compound & symmetry & system & method & remark & formation energy ΔE$_f$ with the Fermi level at the center of the bandgap [eV] \\
\hline
Al$_4$O$_{15}$Sr$_6$Y$_2$ & C2 & antisite Sr on the Y sublattice, in the growth that favours it most & r²SCAN with HSE06 band edges & further charges may be stable & 0.01 \\
B$_2$C$_2$Ca & I4/mcm & native C interstitial, in the growth that favours it most & r²SCAN with HSE06 band edges & - & 3.74 \\
O$_{14}$P$_5$Sb & Pnma & Mg replacing Sb, in the growth that favours it most & r²SCAN with HSE06 band edges & further charges may be stable & 0.43 \\
SrSiO3 & P-1 & N on O's site, site 2i at 0.44 0.69 0.86, in the growth that favours it most & r²SCAN with HSE06 band edges & - & 1.45 \\
GaO$_6$Sr$_2$Ta & I4/m & Ga monovacancy, in the growth that favours it most & r²SCAN with HSE06 band edges & - & 0.61 \\
wurtzite-stannite Ag$_2$HgSe$_4$Sn & - & Sr replacing Ag, in the growth that favours it most & r²SCAN+rVV10 with HSE06 band edges & - & 0.78 \\
Sr6SeS5 & C2/m & interstitial Sr, in the growth that favours it most & r²SCAN+rVV10 with HSE06 band edges & further charges may be stable & 2.01 \\
half-Heusler ScNiSb & F-43m & interstitial H, in the growth that favours it most & r²SCAN with HSE06 band edges & further charges may be stable & 1.70 \\